Computed values

Ga3B3N5As (P3m1) by rev-vdW-DF2 → D(E) averaged from about 0.4 eV below to about 0.4 eV above E_F 0.128 states/eV per atom
ordered Sn0.4375Ge0.125Si0.4375 (P3m1), under 3 GPa by TPSS → D(E) averaged from about 0.4 eV below to about 0.4 eV above E_F 0.163 states/eV per atom
Sc2Ta2Al3GaSi4 (C2), -2% biaxial strain in the (001) plane by PBEsol → D(E) averaged from about 0.4 eV below to about 0.4 eV above E_F 0.651 states/eV per atom
Ti6AlSiC4 (P-6m2), (0001) in-plane biaxial strain of -0.75% by vdW-DF-C09 → D(E) averaged from about 0.4 eV below to about 0.4 eV above E_F 0.310 states/eV per atom
Fe2AsBr (P-6m2), spin polarisation off by optB88-vdW → D(E) averaged from about 0.4 eV below to about 0.4 eV above E_F 1.531 states/eV per atom
CoFe2O4 (Fd-3m), at 10 GPa by PBEsol → D(E) averaged from about 0.4 eV below to about 0.4 eV above E_F 0.784 states/eV per atom, spin polarization near E_F -89.67 %, largest local magnetic moment (spin contribution) 2.107 Bohr magnetons
ZrPbSi2Ge4 (Pm) by PBE → D(E) averaged from about 0.4 eV below to about 0.4 eV above E_F 0.396 states/eV per atom
Hf3TiNb2N6 (C2/m), +3% uniaxial strain along [001], other dimensions held by r²SCAN → D(E) averaged from about 0.4 eV below to about 0.4 eV above E_F 0.352 states/eV per atom, strain energy E_s 13.26 meV per atom, uniaxial stress σ (positive in tension) 12.85 GPa
W6ZnSiSe6 (P-6) by r²SCAN → D(E) averaged from about 0.4 eV below to about 0.4 eV above E_F 0.297 states/eV per atom
Al8BC5 (R-3m), uniaxially strained by +1.6% along [0001] by PBEsol (remark: doubtful) → D(E) averaged from about 0.4 eV below to about 0.4 eV above E_F 0.150 states/eV per atom
Sr3Ru2O7 (I4/mmm) by optB88-vdW → D(E) averaged from about 0.4 eV below to about 0.4 eV above E_F 0.434 states/eV per atom, spin polarization near E_F -23.57 %, largest local magnetic moment (spin contribution) 1.315 Bohr magnetons
VNb2TaS8 (vanadium niobium tantalum sulfide) (Cmmm) by PBEsol → D(E) averaged from about 0.4 eV below to about 0.4 eV above E_F 0.588 states/eV per atom, spin polarization near E_F 12.76 %, largest local magnetic moment (spin contribution) 0.992 Bohr magnetons